First-principles data

formula, space group, system, method, remark, ionisation energy [eV]
mercury polonide (HgPo), "P3_121, no. 152", "(10-10) face, 13.3 Å film", HSE06, -, 4.7
Y2BiSbO8, Cmmm, "(010) surface, 3.6 Å film", LDA, -, 6.0
AlAs2In2Sb(100) slab, "I-4m2, no. 119", 10.8 Å film, SCAN+rVV10, -, 4.8
O2PdRb2(010) slab, "Immm, no. 71", 6.1 Å film, HSE12s, -, 2.0
AsScSe(001) slab, "Pnma, no. 62", 13.6 Å film, PBEsol, -, 4.4
H6K2NiPd(11-20) slab, "P-3m1, no. 164", 5.6 Å film, GAM, -, 2.2
Bi2ClInS4(010) slab, "C2/m, no. 12", 9.7 Å film, r2SCAN, -, 6.0
Ga2InP3(100) slab, "C2/m, no. 12", 17.9 Å film, PBEsol, -, 4.6
Pb3S4SeSn2(100) slab, "I4mm, no. 107", 8.3 Å film, optB88-vdW, "doubtful: the cells may differ in a second way, such as a distortion that only some of them made, so their differences needn't come from the stated change", 4.5
LaS6Y3(010) slab, "P2_1/m, no. 11", 6.0 Å film, HSE06, -, 6.5
Hg2MgSSe2(100) slab, "Cmc2_1, no. 36", 12.7 Å film, HSE06, -, 6.4
Li2PdI6, P-31m, "sheet, 2 layers", SCAN, -, 6.4
monoclinic ruthenium tetraphosphide(010) slab, -, 7.0 Å film, PBEsol, -, 5.2
In4AlSb5, I-4m2, "(100) surface, 9.1 Å film", LDA, -, 4.8
PbSnTe2, "Amm2, no. 38", "nanosheet, 1 layer", LDA, doubtful, 4.3
AsP3, "Cm, no. 8", "nanosheet, 4 layers", rVV10, doubtful, 5.4